First-principles data

* Ta2VGeSi5 (space group C2): GGA-PBEsol bulk elastic modulus 187 GPa
* Si7Ge9 (space group P3m1): GGA-PBEsol (remark: doubtful: the gap is so narrow that the bands may be crossed or inverted) calculated energy gap 0.12 eV
* ZrTi2B2 (space group I4/mmm): GGA-PBEsol in-plane ρλ product 8.221 10⁻¹⁶ Ω m², ρλ along the c-axis 8.354 10⁻¹⁶ Ω m², Poisson's ratio (Voigt–Reuss–Hill average) 0.267, polycrystalline longitudinal sound velocity 7.409 km s⁻¹, transverse elastic wave velocity in the polycrystal 4.176 km s⁻¹, ΘD (elastic) 595.7 K
* CaSn2Te3 (space group P-3m1): PET-OMat-S (machine-learned potential) Voigt–Reuss–Hill shear modulus 22.62 GPa, Hill Young's modulus EH 56.81 GPa, C11 66.06 GPa, C12 19.32 GPa, C13 29.83 GPa, C33 59.01 GPa
* InGaB2N4 (space group I-42m): r²SCAN+D3(BJ) calculated minimum direct band gap 2.407 eV
* 3R-molybdenum diselenide, -0.8% uniaxial strain parallel to [0001]: r²SCAN+D3(BJ) energy relative to the unstrained structure 0.284 meV/atom, applied uniaxial stress (σ > 0 for tension) -0.391 GPa
* CaLaAuIn (space group F-43m): HSE softest optical mode frequency at q = 0 (negative if unstable) 41.80 cm^-1
* TaMo2 (space group P4/nmm): GGA-PBEsol average volume per atom 16.0 Å³/atom
* ScPS2Se2 (space group C2): WC average volume per atom 23.8 Å³/atom
* CsBrF2 (space group R-3m), +1.5% equibiaxial strain in (0001): GGA-PBEsol average volume per atom 23.6 Å³/atom
* NiCu2 (space group P-3m1): SevenNet-l3i5 (machine-learned potential) average volume per atom 11.3 Å³/atom
* Ga2SbAs (space group Cm): PET-OMAD-S (machine-learned potential) average volume per atom 25.8 Å³/atom
* CaGeTe2 (space group R-3m): PET-MAD-S 1.6 (machine-learned potential) Voigt–Reuss–Hill shear modulus 29.29 GPa, Hill Young's modulus EH 71.62 GPa, C11 76.21 GPa, C12 18.35 GPa, C13 30.45 GPa, C33 78.18 GPa
* Zn4Se2STe (space group I-42m): r²SCAN+D4 average volume per atom 23.0 Å³/atom
* Au3ZnAl2 (space group P4/mmm): MACE-MPA-0 (machine-learned potential) softest optical mode frequency at q = 0 (negative if unstable) 35.03 cm^-1
* Ti4MoCu3 (space group P4/mmm), on the lattice of Ti4MoRu3: r²SCAN magnetic moment per atom 0.29 μB/atom
* L12 FePd3: r²SCAN average volume per atom 14.4 Å³/atom
* Si4GeSn3 (space group Cm): HSE average volume per atom 25.5 Å³/atom
* LaMg4Ge3 (space group P4/mmm): SCAN (remark: doubtful: it includes the strain energy of another functional's geometry) formation energy from the elements -0.47 eV per atom
* Mo2IrSi3 (space group P4/mmm), +2% equibiaxial strain in (110): r²SCAN lattice strain perpendicular to the (110) planes -2.207 %
* Pb2MgSnTe4 (space group P2/m): PET-OMAD-S (machine-learned potential) formation energy from the elements -0.45 eV per atom
* Sr2PdSe (space group R-3m): mTASK calculated energy gap 1.55 eV
* Sc2ZnAl3 (space group P63/mmc): r²SCAN a 5.345 Å, cell length c 8.528 Å, mass density 3.718 g/cc, average distance from each atom to its closest neighbor 2.779 Å
* AuSH (space group P-1): rev-vdW-DF2 calculated energy gap 0.60 eV